{"formula": "BaF6MgRb2", "sg": "#14", "xc": "r2SCAN", "effective hole mass along a direction 14° from the a axis [mₑ]": 37, "effective mass of holes at 14° to the ab-plane normal [mₑ]": 45}
{"formula": "CaMgSc2", "sg": "#99", "xc": "r2SCAN", "imaginary part of the dielectric constant due to interband transitions at 3 eV": 6.5, "imaginary part of the dielectric constant due to interband transitions at 5 eV": 4.0}
{"formula": "Br8MgNa3Rb3", "sg": "#166", "xc": "r²SCAN+rVV10", "nearest-neighbour bond length d(Mg–Br) [Å]": 2.73, "nearest-neighbour bond length d(Na–Br) [Å]": 2.96, "nearest-neighbour bond length d(Rb–Br) [Å]": 3.35}
{"formula": "Ca2MnO6Ti", "sg": "#87", "xc": "r²SCAN+U", "net magnetic moment μ [μB/atom]": 0.0}